amorphous SiO2 with 4.1 OH per nm², etch step (*O)3SiF + HCl(g) + H2O(g) → (*O)2SiClF + *OH + H2O(g) (HCl breaking the Si-O back bond, with H2O as the proton's relay), at the Si that starts bonded to F at 1.58, O at 1.60, O at 1.61 and O at 1.63 Å, whose 1.63 Å bond breaks, 1.45 nm² cell / HSE06-D3(BJ)//r2SCAN+rVV10 (remark: not checked against measurements; one patch of a glass that a learned potential made; one site of one small amorphous model; the reference surface relaxed to a lower form; the surface is metastable, as it has a lower form) / simultaneous adsorption energy of both reactant molecules (below zero when bound): -0.95 eV / reaction energy ΔEr (free reactants → free products): -0.73 eV / ΔE on going from isolated reactants to isolated products at the preferred site among those tested: -0.79 eV / energy of the adsorbed products relative to the separated reactants: -1.50 eV / energy required to desorb the volatile reaction product: 0.77 eV
Si(110) with a monolayer of H (one on each outermost Si atom), etch step (*Si)(*SiH)SiF2 + HF(g) + NH3(g) → (*SiH)SiF3 + *SiH + NH3(g) (HF breaking the Si-Si back bond, with NH3 as the proton's relay; once the site has reacted with 1 HF), 1.25 nm² surface cell / HSE06-D3(BJ)//r2SCAN+rVV10 (remark: not checked against measurements) / simultaneous adsorption energy of both reactant molecules (below zero when bound): -0.90 eV / reaction energy ΔEr (free reactants → free products): -1.75 eV / energy of the adsorbed products relative to the separated reactants: -2.02 eV / energy required to desorb the volatile reaction product: 0.27 eV
NH₂/NH-terminated β-Si₃N₄(0001) (6.0 NH₂/nm², 6.0 NH/nm²), etch step (*N)SnF3 + HF(g) + H2O(g) → *NH + H2O(g) + SnF4(g) (HF breaking the last Sn-N back bond, with H2O as the proton's relay; once the site has reacted with 2 HF; Sn in place of the reacting Si atom; the site also has a dative bond to *NH; the site also has a dative bond to *NH2), 1.50 nm² surface cell / HSE06-D3(BJ)//r2SCAN+rVV10 (remark: not checked against measurements) / simultaneous adsorption energy of both reactant molecules (below zero when bound): -1.21 eV / reaction energy ΔEr (free reactants → free products): 1.47 eV / ΔE on going from isolated reactants to isolated products at the preferred site among those tested: 1.34 eV / energy of the adsorbed products relative to the separated reactants: -1.52 eV / E(both gaseous products desorbed) − E(both adsorbed): 2.99 eV
Ge(110) covered by 1 ML H (one per top Ge atom), etch step (*Ge)GeF3 + HF(g) + NH3(g) → *GeH + GeF4(g) + NH3(g) (HF breaking the last Ge-Ge back bond, with NH3 as the proton's relay; once the site has reacted with 2 HF), 1.36 nm² surface cell / HSE06-D3(BJ)//r2SCAN+rVV10 (remark: not checked against measurements) / joint adsorption energy of both molecules prior to reaction, with negative values for bound states: -0.99 eV / reaction energy ΔE = E(separated products) − E(separated reactants): -0.28 eV / reaction energy before product desorption, relative to the separated reactants: -0.74 eV / E_des,total (both gaseous products): 0.46 eV